| Formula | Case | Functional | Remark | Result |
|---|---|---|---|---|
| rhombohedral Zr3O(0001)/rhombohedral Bi2Te3(0001) interface | - | r2SCAN+rVV10 | this method failed a lab check: work of separation | ideal work of separation 2.31 J/m2 |
| hydrogen interstitial at the WSi2(110)/Si(111) interface | 1.95×10¹⁴ per cm² | HSE | another sort of site lies lower; a nearly equal site gives another shift; the contact is strongly strained; a lone dopant may differ; an idealized interface; the same calculation in r2SCAN failed its lab check | ΔE_seg (bulk Si → interface) -1.29 eV; impurity segregation energy (interface minus bulk WSi2) -1.19 eV; partitioning energy (bulk WSi2 minus bulk Si) -0.10 eV |
| SrHf0.5Sn0.5O3/PbZr0.25Ti0.75O3 on PbZr0.25Ti0.75O3(001) | - | a dielectric-dependent hybrid with spin–orbit coupling | - | valence band discontinuity ΔE_v (positive if higher in SrHf0.5Sn0.5O3) -1.674 eV; calculated band gap of SrHf0.5Sn0.5O3 6.925 eV; calculated band gap of PbZr0.25Ti0.75O3 2.483 eV |
| cubic ZrIr3(110)/perovskite GdScO3(100) interface | - | r2SCAN+rVV10 | this method failed a lab check: work of separation | ideal work of separation 2.20 J/m2 |